- Ba2ZnBiAs (space group P21/m): r2SCAN+rVV10 elastic modulus c44 25.1 GPa, elastic modulus c55 10.8 GPa, elastic modulus c66 15.9 GPa, elastic modulus c15 3.8 GPa, elastic modulus c25 -2.1 GPa, elastic modulus c35 2.4 GPa
- olivine-type Mn2SiS4 (space group Pnma): r2SCAN elastic modulus c44 29.7 GPa, elastic modulus c55 27.7 GPa, elastic modulus c66 29.4 GPa
- monoclinic Ba2Au2Zn3 (space group C2/m): r2SCAN elastic modulus c11 68.6 GPa, elastic modulus c12 43.9 GPa, elastic modulus c13 32.9 GPa, elastic modulus c22 76.3 GPa, elastic modulus c23 46.4 GPa, elastic modulus c33 67.0 GPa
- CsSb2O4(PO4) (space group C2/m): r2SCAN elastic modulus c46 -7.7 GPa
- tetragonal Sc6ZrIn (space group P4/mmm): r2SCAN elastic modulus c11 90.8 GPa, elastic modulus c12 42.0 GPa, elastic modulus c13 54.7 GPa, elastic modulus c33 89.1 GPa, elastic modulus c44 55.8 GPa, elastic modulus c66 50.8 GPa
- monoclinic Cu2HgIn2S5 (space group Cm): r2SCAN elastic modulus c44 30.9 GPa, elastic modulus c55 28.6 GPa, elastic modulus c66 14.7 GPa, elastic modulus c15 -3.0 GPa, elastic modulus c25 -3.8 GPa, elastic modulus c35 10.7 GPa
- triclinic Sb6O5F8 (space group P1): r2SCAN+rVV10 elastic modulus c24 -3.0 GPa, elastic modulus c25 0.2 GPa, elastic modulus c26 1.5 GPa, elastic modulus c34 1.2 GPa, elastic modulus c35 -2.4 GPa, elastic modulus c36 -2.4 GPa
- monoclinic Zr2OS3 (space group C2/m): r2SCAN elastic modulus c44 13.7 GPa, elastic modulus c55 37.5 GPa, elastic modulus c66 52.8 GPa, elastic modulus c15 9.1 GPa, elastic modulus c25 -3.9 GPa, elastic modulus c35 21.3 GPa